First-principles data

Formula, Symmetry, System, Functional, Remark, Lowest principal value of the elastic dipole (positive if it expands the crystal) (charge 0) [eV], Middle principal value of the elastic dipole (positive if it expands the crystal) (charge 0) [eV], Highest principal value of the elastic dipole (positive if it expands the crystal) (charge 0) [eV]
HfZrO4, "Pc, no. 7", "Y_Hf-Al_Zr, alloy with ordered site occupancies, energetically preferred defect structure taken separately for each charge", r²SCAN, not checked against measurements, 3.9, 10.9, 11.7